Computed values

substitutional N on the O site near the Si3N4 surface covered with SiO2, d = 5.2 Å from interface 2 into a-SiO2, local coordination 2 × Si by TASK (remark: one site in one model; one charge is only metastable; the same calculation in HSE06 missed its lab check) => trap energy ET − EV for the +1/0 transition, with respect to the a-Si3N4 valence band -1.91 eV